Simulation summary

ZrCl4 on hydroxylated bixbyite In2O3(111) with 3.4 bridging OH per nm², molecular adsorption, coverage 0.56 nm⁻² by r2SCAN+rVV10 (remark: at best metastable, as a reacted form is lower in r2SCAN+rVV10; a bond of the surface opens) → closest bonding distance of adsorbate Cl to surface In 2.67 Å, closest bonding distance of adsorbate Zr to surface O 2.03 Å, d_min(H···Cl) for O-H···Cl hydrogen bonds donated by the surface 2.44 Å, largest adsorption-induced change in Zr-Cl bond length 0.267 Å